First-principles data

With PBE, we obtain for antifluorite potassium monoxide a magnetic moment of 0.00 μB/atom. With r2SCAN+rVV10, we obtain for Cs2NiAs2 in Cmcm, #63 a magnetic moment of 0.00 μB/atom. With r2SCAN+rVV10, we obtain for MoCl4 (molybdenum tetrachloride) in Immm, #71 a volume of 23.2 Å³/atom. Calculations on Ti2CO in P63/mmc, #194 with r²SCAN yield a formation energy of -1.94 eV/atom.